Crystal  Space group  Functional  E_form [eV/atom]
tin silicide SnSi5  P3m1  PET-OMAD-S (machine-learned potential)  0.10